Relaxed structures from a DFT study of the gas-phase insertion SiH(CH3)3 + SiF2 → CH3Si(CH3)2SiHF2

They can include metastable forms and fragments. Learned potentials proposed many of the starting structures.

A free molecule (3 C, 2 F, 10 H and 2 Si atoms, singlet), relaxed in ωB97X-D3(BJ):
17
pbc="F F F"
C -1.135 -1.119 -1.109
H -1.226 -2.167 -0.78
H -2.145 -0.68 -1.127
H -0.748 -1.123 -2.14
Si -0.004 -0.167 0.045
C -0.699 -0.145 1.784
H -0.778 -1.17 2.181
H -1.702 0.307 1.804
H -0.052 0.434 2.462
C 1.721 -0.9 0.028
H 1.7 -1.942 0.385
H 2.148 -0.901 -0.987
H 2.401 -0.331 0.682
Si 0.129 2.034 -0.718
H 0.658 2.252 -2.09
F -1.325 2.717 -0.683
F 1.058 2.902 0.265
